First-principles data

HISS run on Ga2In3As4Sb(11-20) slab in R3m, 6.4 Å film finished: calculated electronic band gap = 1.09 eV